Calculated properties

intermetallic Y5Pt4 (C2/m, #12) | DFT-r2SCAN (remark: doubtful: the result may have an error that comes from the set-up or the analysis) | mean radius of the first coordination shell around the yttrium site 2.994 Å